Computed values

- monoclinic AlIn₂GaAsP₃ in #8: LDA (remark: doubtful: it includes the strain energy of another functional's geometry) ΔE_mix vs. P4̄2m AlIn₂GaAs₄ and P4̄2m AlIn₂GaP₄ 4.538 meV/atom
- orthorhombic AlIn₂GaAs₂P₂ in #35: PBEsol+D3(BJ) ΔE_mix vs. P4̄2m AlIn₂GaAs₄ and P4̄2m AlIn₂GaP₄ 5.571 meV/atom